First-principles data

Q: What does r2SCAN+rVV10 give for the reaction Be (adatom) + Ga (top layer) → Be (top layer) + Ga (adatom) (incorporation of an adatom) on bare GaSb(110) surface (A = 1.58 nm² per surface cell) (remark: includes a rearrangement of the surface)?
A: The mean length of the Be atom's bonds to the host (as an adatom) is 2.73 Å.